SbS2 (C2/m), Os on Sb's site | the study of a defect (r²SCAN+rVV10, against HSE06's band edges) | defect formation energy at mid-gap under the most favorable growth conditions: 2.08 eV